Computed values

Task: estimate the PBEsol on HSE06 geometries result for interstitial gold (Au_i) in wurtzite GaN (charge 0, spin 1/2, about C1 symmetry, nucleus: N with 4 Ga at 1.93 to 1.98 Å, 3.08 Å from the atom with the most spin) (remark: the sign means little, as η is near 1).
Answer: ¹⁴N NQCC -0.39 MHz

Task: estimate the DD-PBE0 on HSE06 geometries result for the magnesium-nitrogen pair (Mg_Ti–N_O) in anatase (TiO2) (charge 0, spin 1/2, about Cs symmetry, nucleus: N with 1 O at 1.36 Å and 2 Ti at 1.95 to 2.02 Å, part of the defect and with the most spin) (remark: the sign means little, as η is near 1).
Answer: ¹⁴N NQCC -4.78 MHz

Q: What does r2SCAN on HSE06 geometries give for N on O's site next to interstitial Li in wurtzite ZnO (P63mc) (charge +1, spin 1/2, about Cs symmetry, nucleus: N with 4 Zn at 1.96 to 2.18 Å, part of the defect and with the most spin)?
A: The ¹⁴N NQCC is 5.09 MHz and the N↑ − N↓ in the atom's Voronoi cell is 0.665 electrons.